Formula & Symmetry & Case & Theory & Remark & Result \\
\hline
otherwise Cl-covered Ge(001)-2×1 & - & reaction Ge2H6(g) → GeH3* + GeH3* (dissociative adsorption) at the two atoms of one dimer (bare Ge and bare Ge), 2.56 nm² cell & RPBE//r2SCAN+rVV10 & not checked against measurements & adsorption energy before reaction (negative if bound) -0.10 eV; reaction energy (from the separated reactants to the product) -0.95 eV \\
monoclinic HfO2 & - & O-site C, 3-fold Hf-coordinated O site, mean distance 2.08 Å, total magnetic moment 1 μB for q = +3 and 0 μB for q = +2 & HISS & it has rearranged away from the named sites; one charge is never the lowest (negative U); the spin is unsure; such values missed their lab check & vertical emission energy if radiative (electron capture at charge +3) 1.78 eV; vertical photoionization energy (electron release from charge +2) 4.25 eV \\
single Ir adatom on the adsorbate-free Ti-terminated TiN(111) face & - & - & rev-vdW-DF2 & the same calculation in r2SCAN+rVV10 missed its lab check on barriers; the program warned about an electronic state & hopping diffusion barrier in the easiest direction 0.311 eV \\
the gas-phase reaction GeH3(NMe2) → GeH4 + MeN=CH2 & - & - & r2SCAN-D4//PBE0-D3(BJ) & not checked against measurements & reaction enthalpy at 298 K 88.8 kJ/mol \\
a shorted capacitor of tetragonal (P4mm) BaTiO3 (001) between SrO-ended SrRuO3(001) electrodes & - & 17 cation planes thick, ending in TiO2, cubic perovskite SrRuO3 strained to fit the film, abrupt single-domain model, with Al in place of all the outermost cations at its top interface, polarized toward the top interface, reached by spontaneous reversal from the opposite polarity & HSE06 band edges on the r2SCAN+rVV10 line-up & this method missed its lab check; sensitive to spin & electron barrier (interface that the polarization points away from) 1.74 eV; electron barrier (interface that the polarization points toward) 1.74 eV; hole barrier (interface that the polarization points away from) 1.59 eV; hole barrier (interface that the polarization points toward) 1.59 eV \\
aqueous conversion of [Co(C6H5O7)(H2O)3]⁻ (octahedral, quartet, ligand bound by 1 alcohol OH and 2 carboxyl O, protonated at coordinated alcohol O) to [Co(C6H5O7)(H2O)2]⁻ (trigonal bipyramidal, quartet, ligand bound by 1 alcohol OH and 2 carboxyl O, protonated at coordinated alcohol O) & - & balanced by liquid water; ligand, in any protonation state: citrate & r2SCAN-D4/SMD//B3LYP-D4 with no outer waters & not checked against measurements & standard Gibbs energy change at 25 °C 17.4 kJ/mol \\
Al2Ca & Fd-3m & randomly placed Al atoms on Ca sites, 5.9 per 100 lattice sites, or 18% of the Ca sites & r2SCAN on PBEsol geometries & - & rough share of the projected density of states at the Fermi level (on Ca) 38 %; rough share of the projected density of states at the Fermi level (on Al) 62 % \\
diamond cubic Si & - & substitutional vanadium, total magnetic moment 1 μB for q = 0 and 2 μB for q = -1 & HSE06 & the spin is unsure & transition level above valence band (0/-1) 0.22 eV; transition level below conduction band (0/-1) 0.92 eV \\
perovskite (SrTiO3)_8 cell with 1 O missing and Sr occupying 1 of the Ti positions & - & minimum-energy configuration among those examined, at zero applied stress & HSE06 on r2SCAN+rVV10 geometries & not checked against measurements & energy relative to 0.875 perovskite SrTiO3 + 0.25 rock-salt SrO 350.9 meV per formula unit \\
Al2 Pt1 & Fm-3m & CaF2-type, under uniaxial tensile stress along [110] & r2SCAN & this method missed its lab check; in r2SCAN an instability sets in before the peak; the crystal gives way abruptly & ideal tensile strength (first peak of the true stress) 25.3 GPa \\
reaction of the F⁻ anion with Si(OH)2F–OSiH3 (model compound for SiO2) that cleaves the Si–O linkage in water & - & 1 M etchant, 3 more waters treated explicitly, associative channel & LC-ωPBE-D3(BJ)/SMD//B3LYP-D4 & this method missed its lab check; the change with temperature is unreliable & log10 of the Eyring rate per bond in s⁻¹ (80 °C, 1 mol/L of etchant) 0.3 \\
an isolated pair of neutral As and Pb atoms & - & lowest electronic state found, relative to the separate atoms & scalar-relativistic MP2 & not checked against measurements; lacks spin-orbit coupling, which matters here & interaction energy (1.1 Å apart) 143.3 eV; interaction energy (1.2 Å apart) 90.99 eV; interaction energy (1.3 Å apart) 58.20 eV; interaction energy (1.4 Å apart) 37.17 eV; interaction energy (1.5 Å apart) 23.39 eV; interaction energy (1.6 Å apart) 14.26 eV \\
otherwise clean Si(001)-2×1 with one C atom substituted at the nearest equivalent top-layer site that is not bonded to the site & - & reaction SiH2* → SiH* + H* (decomposition of an adsorbed fragment; the group's H moves to a surface Si atom that is bonded to its site) bridging neighbouring atoms of two dimers in one row (Si and Si), A = 2.36 nm² per surface cell & HSE06-D3(BJ)//r2SCAN+rVV10 & not checked against measurements & reaction energy (to the product, at the best site found) -0.47 eV \\
the gas-phase reaction CH3CHCHN(CH3)CH3 → CH3CHCHNCH3 + CH3 & - & - & r2SCAN+rVV10//PBE0-D3(BJ) & - & reaction enthalpy at 298 K 238.8 kJ/mol \\
gaseous Ti(N(CH3)2)2Cl2 & - & - & PBE0-D3(BJ) & - & dipole moment 4.33 D; HOMO energy -6.96 eV; calculated HOMO-LUMO gap 5.05 eV; zero-point energy 437.5 kJ/mol; standard entropy at 298 K 497 J/(mol K) \\
interstitially incorporated Ru in amorphous Si4O5N2 & - & total cell charge 0, mean over cells of the lowest-energy site & HSE06 on r2SCAN geometries & not checked against measurements; a learned potential made the glass & solution energy (against a free Ru atom) -2.71 eV \\